- body-centered cubic molybdenum, -3% uniaxial strain along [001]: HSE12s calculated band gap 0.0 eV; vs experiment: unstrained Mo (Im-3m): band gap 0 eV (a metal, no gap)
- Ti5Ru (Cmmm), +2% uniaxial strain along [100]: optB86b-vdW calculated band gap 0.0 eV